DFT results

We ran r²SCAN on Ti2GaC (space group R-3m) and found that its intensity reflection coefficient at 450 nm is 48 %, its intensity reflection coefficient at 550 nm is 51 %, its intensity reflection coefficient at 633 nm is 54 % and its intensity reflection coefficient at 650 nm is 54 %.
We ran r²SCAN+U on Li4Cu3Cr3Sb2O16 (space group Cm) and found that its DOS at EF with SOC is 0.10 per eV per atom.
When ZnP4 (space group P2_1/c) is calculated with r²SCAN, the cohesive energy of the solid is 3.15 eV/atom and the density is 3.42 g/cm³.
We ran r²SCAN on rhombohedral NdAlO3 and found that its in-plane (ab) electron effective mass is 0.85 m_0 and its me* along c is 0.90 m_0.
When Ba2GdNbO6 (space group Fm-3m) is calculated with r²SCAN, the Bader volume averaged over Ba sites is 23.5 Å³, the Bader volume averaged over Gd sites is 13.7 Å³, the Bader volume averaged over Nb sites is 8.7 Å³ and the Bader volume averaged over O sites is 14.2 Å³.
We ran r²SCAN on TiAu4Al (space group C2/m) and found that its L* (CIELAB colour) is 78, its a* coordinate in CIELAB color space is 1, its b* value is 2 and its C* value in CIELAB color space is 2.
When La2RuAg (space group P2/m) is calculated with r²SCAN, the (ρλ)_max (worst transport axis) is 19.2 ×10⁻¹⁶ Ω m².
When Sr3BiGaO6 (space group P2_1/c) is calculated with r²SCAN, the a-axis hole mass mh,a is 0.81 m_0 and the effective mass of holes along c* is 1.2 m_0.
When Sr6In2ON (space group Fm-3m) is calculated with r²SCAN+rVV10, the atomic volume is 28.4 Å3/atom.
We ran r²SCAN+U on CrTa2O5N (space group Pc) and found that its first-neighbor distance r(Ta–N) is 1.91 Å, its first-neighbor distance r(Ta–O) is 1.95 Å and its first-neighbor distance r(Cr–N) is 2.00 Å.
When ZnFeI4 (space group I-4) is calculated with HSE06, the computed bandgap energy is 3.19 eV.
When K3Po2S (space group P-62m) is calculated with r²SCAN+rVV10, the formation enthalpy is -0.92 eV/atom.
When Cs3ErSc2Te6 (space group C2/m) is calculated with r²SCAN+rVV10, the number of 5p electrons per cesium atom in filled states is 6.0, the centroid of the occupied Cs 5p PDOS (E_VBM = 0) is -9.08 eV, the number of 5d electrons per erbium atom in filled states is 1.9, the number of 3d electrons per scandium atom in filled states is 1.6, the number of 5s electrons per tellurium atom in filled states is 1.8 and the centroid of the occupied Te 5s PDOS (E_VBM = 0) is -10.43 eV.
We ran r²SCAN on RbCu4S3 (space group P4/mmm) and found that its interband imaginary permittivity ε″ at 0.5 eV is 3.5, its interband imaginary permittivity ε″ at 0.75 eV is 2.0, its interband imaginary permittivity ε″ at 1 eV is 2.7, its interband imaginary permittivity ε″ at 1.25 eV is 2.0, its interband imaginary permittivity ε″ at 1.5 eV is 3.8 and its interband imaginary permittivity ε″ at 2 eV is 0.92.
We ran r²SCAN+rVV10 on C16H15NO5 (space group P2_1) and found that its atomic volume is 9.2 Å3/atom.
When Li5ScSn6 (space group P2/m) is calculated with r²SCAN, the real part of the dielectric function at 633 nm is -15 and the absorptive part ε2 of the complex permittivity for 633 nm light is 23.
When o-Ni4B3 is calculated with r²SCAN, the Ni 3d projected DOS at the Fermi level (states/eV per Ni atom) is 0.47 and the B 2p projected DOS at the Fermi level (states/eV per B atom) is 0.22.
We ran r²SCAN+rVV10 shifted to the HSE06 gap on Ra2H2Te (space group I4/mmm) and found that its n⊥c (λ = 589 nm) is 2.38 and its nc(589 nm) is 2.41.
We ran r²SCAN on LaPd4As2 (space group Cmmm) and found that its free-carrier plasma energy without interband screening is 4.45 eV, its smallest principal value of unscreened ħω_p is 4.18 eV, its lowest plasmon frequency is 13.14 eV, its localized surface plasmon resonance quality factor −ε1/ε2 at 633 nm is 0.00, its solar energy absorption of an opaque layer is 45 % and its luminous transmittance T_lum for a 10 nm thin film is 31 %.
We ran r²SCAN on Ta3Nb2Mo2 (space group R-3m) and found that its ⟨q_Bader⟩(Ta) is 0.10 e, its ⟨q_Bader⟩(Nb) is 0.48 e and its ⟨q_Bader⟩(Mo) is -0.64 e.
When Y6SnGe2Te3 (space group C2/m) is calculated with r²SCAN+rVV10, the D(EF) is 0.13 per eV per atom.
We ran r²SCAN+rVV10 on Mo2TeSeS2 (space group P3m1) and found that its D(EF) is 0.068 per eV per atom.
When ScCu2Al2 (space group I4/mmm) is calculated with r²SCAN, the D(EF) is 0.45 per eV per atom.
When TlCdVF6 (space group Imma) is calculated with r²SCAN+U, the density of states effective mass for electrons is 35 m_0, the Nc at 300 K is 5.2e+21 cm⁻³, the energy separation to the next conduction band of the same spin is 0.00 eV, the hole effective mass is 8.6 m_0, the density of states effective mass of holes is 10 m_0 and the effective density of states in the valence band at 300 K is 8.1e+20 cm⁻³.